First-principles data

Formula & Space group & Method & Atomic volume [A^3/atom] \\
\hline
SrAg$_{2}$Al$_{3}$ & P6/mmm, hexagonal & SG4 & 19.8 \\